Simulation summary

Calculations on the conversion of adsorbed AlH(CH3)2F and adsorbed TiF3 into adsorbed Al(CH3)2F and adsorbed TiHF3 on Al-terminated Al3Ti(110) with r2SCAN+rVV10//rev-vdW-DF2 (remark: this method puts whole depositions too far uphill; may include the slab's own magnetism) yield a reaction energy E_rxn, non-interacting separate adsorbates of -0.58 eV. Calculations on the reaction O-H* + HfCl4 → O-HfCl3* + HCl at a full inhibitor layer of trimethoxy(propyl)silane (bound by Si(nPr)(OMe)3 + H* → SiC5H13O2* + CH4O; 2.3 per nm²), less one molecule per cell, on hydroxylated monoclinic ZrO2(-111), with 4.5 bridging OH per nm² (1.33 nm² cell) with ωB97M-V//r2SCAN+rVV10 (remark: not checked against measurements) yield a reaction energy with the products still adsorbed, referenced to the separated reactants of -2.53 eV and a ΔE_rxn (separated reactants → separated products) of -2.12 eV.